{"compound": "hydroxylated bixbyite In2O3(111) substrate with 3.4 × 10¹⁴ bridging OH groups/cm²", "system": "O atom (in ClMoO2; bonded to Mo, and to In of the surface; one of 2 alike) of the adsorbed product of the step O-H* + MoO2Cl2 → O-MoO2Cl* + HCl, coverage 0.56 per nm²", "method": "r2SCAN ΔSCF on r2SCAN+rVV10 geometries", "remark": "its lab check passed, but had no case like this; the product may have lower forms; less sure, as electrons probably drifted into a level that the hole pulls down", "O 1s XPS binding energy referred to the vacuum level of the surface before adsorption and calibrated to a single measured peak [eV]": 535.89, "XPS chemical shift of O 1s from the substrate component [eV]": 2.02, "O 1s final-state shift vs. the substrate line [eV]": 0.17}
{"compound": "surface reaction AlBrCl3* → AlCl3* + Br* on the Al-terminated γ-TiAl(110) surface", "method": "RPBE//rev-vdW-DF2", "energy barrier for the surface reaction from the adsorbed initial state [eV]": 0.70}